Calculated properties

formula; system; theory; remark; mean in-plane Young's modulus of the sheet [N/m]
GeS (germanium monosulfide); two-dimensional crystal; PET-OMat-S (machine-learned potential); -; 36.40
Bi2Te3 (bismuth telluride); two-dimensional crystal; DFT (LDA); -; 55.22
PbCl2 (lead chloride); two-dimensional crystal; DFT-PBEsol; -; 15.74
HgSnS2; two-dimensional crystal; DFT (LDA); -; 25.01
ScSbSeTe2; two-dimensional crystal; DFT-PBEsol; -; 60.27
LiAlCl4; sheet; PET-OMAD-S (machine-learned potential); -; 30.32
ScSnSbS4; two-dimensional crystal; DFT-PBEsol; -; 94.11
ZrSe2 (zirconium diselenide); two-dimensional crystal; PET-OMAD-S (machine-learned potential); -; 59.97
InGaSe2; sheet; DFT-PBEsol; -; 58.50
Ga2In2SeTe5; two-dimensional crystal; DFT-PBEsol; -; 54.17
HfS2 (hafnium disulfide); two-dimensional crystal; PET-MAD-S 1.6 (machine-learned potential); -; 72.06
WTe2 (tungsten ditelluride); two-dimensional crystal; rev-vdW-DF2; -; 88.43
MnBr2 (manganese(II) bromide); two-dimensional crystal; MACE-MPA-0 (machine-learned potential); not the ground state; 25.37
InTe; sheet; DFT-PBE; -; 39.91
C (carbon); two-dimensional crystal; DFT-PBE; -; 344.0
TiSeTe; two-dimensional crystal; PET-MAD-S 1.6 (machine-learned potential); -; 36.09
CdSe (cadmium selenide); two-dimensional crystal; DFT (LDA); -; 25.01
ZnSnO2; two-dimensional crystal; DFT (LDA); -; 36.48
WO2 (tungsten dioxide); two-dimensional crystal; DFT-PBEsol; -; 246.3
InGaTe2; two-dimensional crystal; DFT-PBEsol; -; 48.71
MgCl2 (magnesium chloride); two-dimensional crystal; PET-MAD-S 1.6 (machine-learned potential); -; 39.98
HfSeTe; sheet; DFT-PBEsol; -; 49.05
GaTe (gallium telluride); two-dimensional crystal; PBEsol+D3; -; 60.82